Calculated properties

Q: What does PBEsol give for Ag2GaAlS4 (Aem2)?
A: The electron effective mass is 0.15 electron masses.

Task: estimate the PBEsol result for Al3YO6 (R3, No. 146) (+1.6% uniaxial strain parallel to [0001]).
Answer: electron effective mass 0.42 electron masses

Q: What does PBE give for ordered Ge0.5Si0.5C (P3m1, No. 156)?
A: The electron effective mass is 0.33 electron masses.

Q: What does AM05 give for Zn3MgSe2Te2 (P3m1, No. 156) ((0001) in-plane biaxial strain of +1.6%)?
A: The electron effective mass is 0.14 electron masses.

Task: estimate the mBJ result for NbBiSr2O6 (I4/m, No. 87) (pressure: 2.5 GPa).
Answer: electron effective mass 0.67 electron masses

Q: What does GLLB-SC give for ZnCdSSe (Pm) (+1% uniaxial strain along [010])?
A: The electron effective mass is 0.14 electron masses.

Task: estimate the PBE result for InAl4P5 (R3m) (-3% uniaxial strain along [0001]) (remark: doubtful: the differences between the cells may be largely numerical noise or rounding).
Answer: electron effective mass 0.35 electron masses

Q: What does rev-vdW-DF2 give for ZrBr4 (P2/c) (+1.5% biaxial strain in the (001) plane) (remark: doubtful: the k-points may have missed a band edge, or a crossing of bands)?
A: The electron effective mass is 3.15 electron masses.

Task: estimate the mBJ result for NbScSr2O6 (P4/mmm, No. 123).
Answer: electron effective mass 0.56 electron masses

Q: What does PBE give for ordered AlP0.4As0.6 (R3m, No. 160) ((0001)-plane biaxial strain: +1%, cell clamped out of plane)?
A: The electron effective mass is 0.33 electron masses.

Task: estimate the r²SCAN result for AlSc2Y3N6 (P3m1, No. 156).
Answer: electron effective mass 0.27 electron masses

Task: estimate the PBEsol result for rutile tin dioxide (P4_2/mnm, No. 136) (-2% uniaxial strain parallel to [100]).
Answer: electron effective mass 0.18 electron masses
In the lab, unstrained SnO2 (P42/mnm) shows an electron mass of 0.3 m_e (density-of-states).